At the DFT-PBEsol level, a neutral In vacancy (V_{In}) (site 4 of 4) in In₂AlPAs₂ [P1] (24-atom cell) shows an avg. 1NN radial relaxation around the defect (+ outward, − inward) of -0.208 angstrom and a maximum host-atom displacement Δr_max of 0.326 angstrom.
According to DFT-r2SCAN, a neutral Sr vacancy (V_{Sr}) in BaSr₂O [Fd3̄m] (32-atom cell) has an avg. 1NN radial relaxation around the defect (+ outward, − inward) of 1.849 angstrom and a maximum host-atom displacement Δr_max of 1.849 angstrom.
At the DFT-r2SCAN level, a neutral Os vacancy (V_{Os}) in BaOs₄Sb₁₂ [Im3̄] (34-atom cell) shows an avg. 1NN radial relaxation around the defect (+ outward, − inward) of 0.039 angstrom and a maximum host-atom displacement Δr_max of 0.085 angstrom.
According to DFT-PBEsol, neutral antisite Ni on the Zn sublattice (Ni_{Zn}) (next to 4 Fe and 8 Zn) in FeNiZn₂ [P4mm] (32-atom cell) has an avg. 1NN radial relaxation around the defect (+ outward, − inward) of -0.041 angstrom and a maximum host-atom displacement Δr_max of 0.063 angstrom.
At the r²SCAN+rVV10 level, a neutral Sn vacancy (V_{Sn}) (site 2 of 3) in ordered Sn₀.₅Ge₀.₅S₀.₁₂₅Se₀.₈₇₅ [Pm] (32-atom cell) shows an avg. 1NN radial relaxation around the defect (+ outward, − inward) of 0.103 angstrom and a maximum host-atom displacement Δr_max of 0.626 angstrom.
According to DFT-r2SCAN, a neutral Al vacancy (V_{Al}) (site 1 of 4) in Ga₃Al₄As₇ [Cm] (28-atom cell) has an avg. 1NN radial relaxation around the defect (+ outward, − inward) of -0.111 angstrom and a maximum host-atom displacement Δr_max of 0.221 angstrom.
At the DFT-r2SCAN level, neutral antisite In on the Ni sublattice (In_{Ni}) (next to 2 Au, 3 In and 3 Sn) in InAuNiSn [P3m1] (36-atom cell) shows an avg. 1NN radial relaxation around the defect (+ outward, − inward) of 0.208 angstrom and a maximum host-atom displacement Δr_max of 0.254 angstrom.
At the DFT-r2SCAN level, a neutral Cu vacancy (V_{Cu}) in Y₂Ni₄CuP₃ [P4̄m2] (40-atom cell) shows an avg. 1NN radial relaxation around the defect (+ outward, − inward) of -0.245 angstrom and a maximum host-atom displacement Δr_max of 0.246 angstrom.
At the DFT-r2SCAN level, a neutral Ta vacancy (V_{Ta}) (site 2 of 2) in Ca₃TaO₆ [R3̄] (40-atom cell) shows an avg. 1NN radial relaxation around the defect (+ outward, − inward) of -0.579 angstrom and a maximum host-atom displacement Δr_max of 1.832 angstrom.
According to DFT-r2SCAN, a neutral Pb vacancy (V_{Pb}) (next to 2 S, 3 Se and 1 Te) in ordered PbS₀.₂Se₀.₆Te₀.₂ [Cm] (30-atom cell) has an avg. 1NN radial relaxation around the defect (+ outward, − inward) of 0.111 angstrom and a maximum host-atom displacement Δr_max of 0.355 angstrom.
At the DFT-r2SCAN level, neutral antisite Cr on the As sublattice (Cr_{As}) in BaCrNiAs₂ [I4̄m2] (25-atom cell) (remark: doubtful) shows an avg. 1NN radial relaxation around the defect (+ outward, − inward) of -0.099 angstrom and a maximum host-atom displacement Δr_max of 0.301 angstrom.
According to DFT-r2SCAN, a neutral Al vacancy (V_{Al}) in Ni₂ZnAl₂ [P3̄m1] (30-atom cell) has an avg. 1NN radial relaxation around the defect (+ outward, − inward) of -0.015 angstrom and a maximum host-atom displacement Δr_max of 0.075 angstrom.
According to DFT-HSE06, a neutral Zr vacancy (V_{Zr}) (8-fold site) in Zr₃PbO₈ [I4̄2m] (24-atom cell) has an avg. 1NN radial relaxation around the defect (+ outward, − inward) of 0.176 angstrom and a maximum host-atom displacement Δr_max of 0.376 angstrom.
At the DFT-r2SCAN level, a neutral Sr vacancy (5-fold site) in Sr2ScO3F [P4/nmm] (28-atom cell) shows an avg. 1NN radial relaxation around the defect (+ outward, − inward) of 0.170 angstrom and a maximum host-atom displacement Δr_max of 0.222 angstrom.
According to DFT-r2SCAN, neutral antisite B on the Si sublattice (B_{Si}) in Ni₆BSi₂ [P31m] (27-atom cell) has an avg. 1NN radial relaxation around the defect (+ outward, − inward) of -0.132 angstrom and a maximum host-atom displacement Δr_max of 0.297 angstrom.
At the DFT-PBEsol level, a neutral Mo vacancy (V_{Mo}) (site 1 of 5) in TaMo₇N₈ [Cm] (32-atom cell) shows an avg. 1NN radial relaxation around the defect (+ outward, − inward) of 0.009 angstrom and a maximum host-atom displacement Δr_max of 0.145 angstrom.
According to DFT-r2SCAN, neutral antisite Sc on the Ga sublattice (Sc_{Ga}) in Sc₄AgZnGa₂ [R3̄m] (32-atom cell) has an avg. 1NN radial relaxation around the defect (+ outward, − inward) of 0.110 angstrom and a maximum host-atom displacement Δr_max of 0.201 angstrom.
According to DFT-r2SCAN, a neutral P vacancy (site 5 of 7) in In3Ga2Al2P7 [R3m] (42-atom cell) has an avg. 1NN radial relaxation around the defect (+ outward, − inward) of -0.126 angstrom and a maximum host-atom displacement Δr_max of 0.724 angstrom.
At the DFT-HSE06 level, a neutral F vacancy (site 3 of 3) in RbBeF3 [P212121] (40-atom cell) shows an avg. 1NN radial relaxation around the defect (+ outward, − inward) of 0.066 angstrom and a maximum host-atom displacement Δr_max of 0.115 angstrom.
At the DFT-r2SCAN level, a neutral Rh vacancy (site 1 of 2) in Ti2MnFeRh2Al2 [P-4m2] (32-atom cell) (remark: doubtful) shows an avg. 1NN radial relaxation around the defect (+ outward, − inward) of -0.110 angstrom and a maximum host-atom displacement Δr_max of 0.192 angstrom.
According to DFT-r2SCAN, a neutral Au vacancy (V_{Au}) in NiAu₃As₈ [R3̄] (24-atom cell) has an avg. 1NN radial relaxation around the defect (+ outward, − inward) of -0.281 angstrom and a maximum host-atom displacement Δr_max of 1.032 angstrom.
According to DFT-r2SCAN, neutral antisite Sn on the Ti sublattice (Sn_{Ti}) in ScTiSnN [P3̄m1] (32-atom cell) has an avg. 1NN radial relaxation around the defect (+ outward, − inward) of 0.273 angstrom and a maximum host-atom displacement Δr_max of 0.275 angstrom.
At the DFT-r2SCAN level, a neutral Se vacancy (V_{Se}) (4-fold site) in CsGaSe₂ [C2] (32-atom cell) shows an avg. 1NN radial relaxation around the defect (+ outward, − inward) of -0.215 angstrom and a maximum host-atom displacement Δr_max of 0.622 angstrom.
According to DFT-r2SCAN, a neutral Ag vacancy (V_{Ag}) (site 5 of 7) in Ag₁₄GaSn [Amm2] (32-atom cell) has an avg. 1NN radial relaxation around the defect (+ outward, − inward) of -0.031 angstrom and a maximum host-atom displacement Δr_max of 0.060 angstrom.